Computed values

ordered Cd₀.₅Zn₀.₅S in P4̄m2, neutral interstitial O, 32-site supercell, all Δμ = 0 relative to the elemental phases | r2SCAN | energy of formation: 0.24 eV